Simulation summary

Calculations on the (211) surface of MnGa4 in Im-3m (ending in MnGa2 over 2 Ga) with DFT-r2SCAN yield a work function φ of 4.4 eV.